Simulation summary

crystal  symmetry  system  functional  remark  formation enthalpy [eV]
Al$_{3}$B$_{2}$N$_{5}$  R3m  neutral N-site vacancy (site 5 of 5), 40-atom cell, μ$_{i}$ = μ$_{i}$(pure element)  PET-OMat-S (machine-learned potential)  -  4.08
Hf$_{3}$RhCoCuAl$_{3}$  P$\bar{6}$  neutral Cu on the Hf site, 27-atom cell, μ$_{i}$ = μ$_{i}$(pure element)  r²SCAN+SOC  doubtful: it includes the strain energy of another functional's geometry  2.29
Sr$_{2}$AuZn$_{4}$Sn$_{3}$  P$\bar{4}$m2  neutral Sr-site vacancy, 30-atom cell, μ$_{i}$ = μ$_{i}$(pure element)  GGA-PBEsol  -  3.03
Sc$_{2}$SbTe  R$\bar{3}$m  neutral Sc-site vacancy, 28-atom cell, μ$_{i}$ = μ$_{i}$(pure element)  OFR2  doubtful: it includes the strain energy of another functional's geometry  1.27